DFT results

Formula & Symmetry & System & Functional & Incompressibility [GPa] & experimental value \\
\hline
SrSi2 & P4132 & - & r²SCAN & 63 & bulk modulus = 50.3 GPa (SrSi2 type) \\
CdAs2O6 & P-31m & on the lattice of MnAs2O6 & PET-OMat-S (machine-learned potential) & 167 & - \\